Within DFT (r2SCAN), NpTc<sub>2</sub> (R-3m, no. 166) is found to have a net magnetic moment of 0.9 μB per atom.
Within DFT (r2SCAN), ScCu<sub>2</sub>Si<sub>2</sub> (I4/mmm, no. 139) is found to have a net magnetic moment of 0.0 μB per atom.
RbHg (P6<sub>3</sub>/mmc, no. 194) was studied in DFT (r2SCAN), where its net magnetic moment equals 0.0 μB per atom.
Within r²SCAN+rVV10, O3-NaCoO<sub>2</sub> (R-3m, no. 166) is found to have a net magnetic moment of 0.0 μB per atom.
Within r²SCAN+rVV10, tetragonal Ag2PbS4Si (I-42m) is found to have a net magnetic moment of 0.0 μB per atom.
Within DFT (r2SCAN), Y<sub>3</sub>Au<sub>2</sub>Al<sub>4</sub> (P-62m, no. 189) is found to have a net magnetic moment of 0.0 μB per atom.
Within DFT (r2SCAN), LiGdPd<sub>2</sub>S<sub>4</sub> (P4<sub>2</sub>/mmc, no. 131) is found to have a net magnetic moment of 0.0 μB per atom.
Within DFT (r2SCAN), Cd<sub>2</sub>AsCl (P-4m2, no. 115) is found to have a net magnetic moment of 0.0 μB per atom.
Lu<sub>3</sub>Pt<sub>2</sub>CuIn<sub>3</sub> (P-62m, no. 189) was studied in DFT (r2SCAN), where its net magnetic moment equals 0.0 μB per atom.
Sc<sub>2</sub>OsCu (Fm-3m, no. 225) was studied in DFT (r2SCAN), where its net magnetic moment equals 0.0 μB per atom.
V2SnSb3 (Cmcm) was studied in DFT (r2SCAN), where its net magnetic moment equals 0.0 μB per atom.
Mg2Si (Fm-3m) was studied in DFT (r2SCAN), where its net magnetic moment equals 0.0 μB per atom.